Q: What does PBE give for the (11-20) surface of wurtzite GaSb (P63mc) (12.8 Å film)?
A: The electron affinity χ is 3.86 eV.
When GaSb (F-43m) is measured, the electron affinity is 4.06 eV (approximate value).

Task: estimate the r2SCAN result for Si3C (P3m1, #156).
Answer: atomic volume 14.7 Å³/atom

Task: estimate the r²SCAN+SOC result for a (110) slab of LaB5C (P4mm, #99) (slab thickness = 14.7 Å) (remark: doubtful: it includes the strain energy of another functional's geometry).
Answer: surface formation energy 1.95 J m-2

Task: estimate the PBEsol result for a (0001) slab of HfC (P63/mmc, #194) (slab thickness = 11.6 Å) (remark: doubtful: it includes the strain energy of another functional's geometry).
Answer: surface formation energy 1.91 J m-2
Experiment gives HfC (phase not stated) a mean surface energy of 1.825 J/m² (1773 K, multiphase equilibrium).